| Crystal | System | Functional | Remark | Segregation energy referenced to the solute's lowest-energy site in bulk Rh (negative values favor segregation) [eV] |
|---|---|---|---|---|
| Ti diffusion along the Σ7 (321)[-111] symmetric tilt grain boundary in fcc Rh | - | r2SCAN | this method missed its lab check | -0.03 |
| Cl diffusion along the coincidence-site-lattice interface between Rh(111) and Al-terminated α-Al2O3(0001) | 3:1 supercell match, relative rotation 30°, with the strain (-2.2% and -2.2%) applied to Al2O3 | RPBE | the same calculation in r2SCAN missed its lab check; an idealized interface; the cell's two interfaces act on each other across the thin layer | -2.06 |
| H diffusion along the coincidence interface of Rh(111) with N-terminated WC-type TaN(0001) | matched at 16:13 surface cells, rotated by 13.9°, TaN strained by 1.5% and 1.5% | PBEsol | the same calculation in r2SCAN missed its lab check; an idealized interface | -0.04 |
| C diffusion along the coherent interface of Rh(111) with Ru(0001) | matched at 1:1 surface cells, rotated by 0°, Ru strained by -0.6% and -0.6% | PBEsol | the same calculation in r2SCAN missed its lab check; an idealized interface | -0.05 |
| Ar diffusion along the coincidence interface of Rh(111) with Ti-terminated TiN(111) | matched at 16:13 surface cells, rotated by 13.9°, TiN strained by -0.4% and -0.4% | PBEsol | the same calculation in r2SCAN missed its lab check; an idealized interface | -0.75 |